[HSE06] KBaBi (Pnma): net spin moment = 0.00 μB/atom
[r2SCAN+rVV10] AgSn4Te4I (I4/m): net spin moment = 0.00 μB/atom
[r²SCAN] Cd2Pb3 (I4/mmm): net spin moment = 0.00 μB/atom
[r²SCAN] Na13Mg4(CO3)8Cl5 (F23): net spin moment = 0.00 μB/atom
[r²SCAN] Ir3Te5Se (R3): net spin moment = 0.00 μB/atom
[r2SCAN+rVV10] AgBeF3 (Cmc21): net spin moment = 0.00 μB/atom
[r2SCAN+rVV10] NaMnP (P4/nmm): net spin moment = 0.00 μB/atom
[r²SCAN] Li2NH (Pnma): net spin moment = 0.00 μB/atom
[r2SCAN+rVV10] Ca4Bi2Te3Br2 (P-3m1): net spin moment = 0.00 μB/atom
[r2SCAN+rVV10] CaHg2Cl6 (C2/m): net spin moment = 0.00 μB/atom
[r2SCAN+rVV10] LaZnSb2 (P4/nmm): net spin moment = 0.00 μB/atom
[r2SCAN+rVV10] Rb2KAlCl6 (Fm-3m): net spin moment = 0.00 μB/atom
[r²SCAN] CsCo2TaS6 (P-31m): net spin moment = 0.00 μB/atom
[r²SCAN] Cs2SiF6 (Fm-3m): net spin moment = 0.00 μB/atom
[r²SCAN] ReAl3B8 (R-3m): net spin moment = 0.00 μB/atom
[r2SCAN+rVV10] Cs4Sn2Te7 (C2/c): net spin moment = 0.00 μB/atom
[r²SCAN] SrNi2P2 (I4/mmm): net spin moment = 0.00 μB/atom
[PBE] Re2AlSi2 (I4/mmm): net spin moment = 0.00 μB/atom
[r²SCAN] Mg2Pd6B (Fm-3m): net spin moment = 0.00 μB/atom
[r²SCAN] Ba2ThSnO6 (R-3): net spin moment = 0.00 μB/atom
[r²SCAN] SrRh2B2 (Fddd): net spin moment = 0.00 μB/atom
[r²SCAN] HfRuH3 (Cmcm): net spin moment = 0.00 μB/atom
[r²SCAN] ZrCoSi (Pnma) (remark: the magnetic order is undecided): net spin moment = 0.27 μB/atom
[r2SCAN+rVV10] AgNbCl6 (P1): net spin moment = 0.00 μB/atom